Simulation summary

| crystal | system | functional | shortest Cu-Al distance [Å] | shortest Cu-Ni distance [Å] | Bader charge of the Cu solute [e] | expansion normal to the boundary, relative to the clean one [Å] |
|---|---|---|---|---|---|---|
| Cu substituting for Al at the Σ3 (112)[1-10] symmetric tilt grain boundary in CsCl-type NiAl | 4.98 solute atoms per nm² | r2SCAN | 2.44 | 2.45 | -0.35 | -0.09 |